[DFT-r2SCAN] TlSe-type InGaTe2 (I4/mcm), Ni substituting for In, 1 in 8: lattice parameter a = 8.415 Å, unit-cell parameter c = 6.771 Å, relative change in volume per atom = -3.190 %
[MACE-MPA-0 (machine-learned potential)] Ni₂Sn₃ (R3̄c, rhombohedral): lowest zone-center optical phonon frequency (negative if imaginary) = 40.59 cm⁻¹
[rVV10] Ca₂PbI₆ (P3̄1m, trigonal), atomically thin sheet, 2 layers: energy of cleavage = 0.24 J/m2
[DFT-r2SCAN] A15 V₃Sn, Ge substituting for Sn, 1 in 8: lattice parameter a = 4.912 Å, ⟨d⟩ from the doped site to its 12 NNs = 2.655 Å, relative change in volume per atom = -1.398 %
[DFT-PBEsol] WZnAl₂(100) surface (I4̄m2, tetragonal), 5.5 Å film: surface energy γ = 2.44 J/m2
[DFT-PBEsol] Ba₂NiN₂(001) surface (I4/mmm, tetragonal), 12.6 Å film: net spin moment = 0.39 μB/atom
[DFT-HSE06] BaNiSn(001) surface (P2₁3, cubic), 13.7 Å film (remark: doubtful: it includes the strain energy of another functional's geometry): surface energy γ = 0.78 J/m2
[DFT-r2SCAN] W₂IrCo (P4/mmm, tetragonal), neutral Ir-on-Co antisite, 32-atom cell: mean radial shift ⟨Δr⟩ of the defect's first neighbours (negative if inward) = 0.030 Å, displacement d_max of the most displaced host atom = 0.030 Å
[DFT-PBEsol] tetragonal spinel NiRh₂O₄, S substituting for O, 1 in 16: density of electronic states g(E) within roughly 0.4 eV on either side of the Fermi level = 0.620 states/eV per atom, near-EF spin polarization = -55.12 %, net spin magnetisation per cell = 7.974 μB, highest spin moment of any atom = 1.302 μB
[SevenNet-0 (machine-learned potential)] BaSrCaTaO₆ (Cm, monoclinic) (remark: doubtful: the cell and its end members may not have kept one structure): Ba₂CaTaO₆–Sr₂CaTaO₆ mixing energy (C2/m endmembers as reference) = 6.920 meV per atom
[DFT-r2SCAN] chalcopyrite ZnGeAs₂ (I4̄2d, tetragonal), Be substituting for Zn, 1 in 8 (remark: doubtful): substitution energy E_sub = 0.10 eV
[DFT-r2SCAN] chalcopyrite CuInS₂, Se substituting for Cu, 1 in 8: lattice parameter a = 5.524 Å, unit-cell parameter c = 11.47 Å, ⟨d⟩ from the doped site to its 4 NNs = 2.783 Å, relative change in volume per atom = 3.133 %
[HISS+SOC] Mg₈SiSn₃, film, in (111) orientation,, about 12 Å thick, with Cd for the outermost Mg: VBM depth below vacuum = 3.90 eV
[DFT-r2SCAN] SnC₅Si₂ (I4̄, tetragonal): bulk elastic modulus = 224 GPa
[DFT-HSE06] MgHgZn2Te4 (I-4), Ga substituting for Zn (site 1 of 2), 1 in 8: theoretical largest energy gap near the Fermi level = 1.328 eV, theoretical E_gap (HOMO-LUMO) = 0.000 eV
[DFT-r2SCAN] perovskite LaNiO₃ (R3̄c, rhombohedral), Ge substituting for Ni, 1 in 8: density of electronic states g(E) within roughly 0.4 eV on either side of the Fermi level = 0.248 states/eV per atom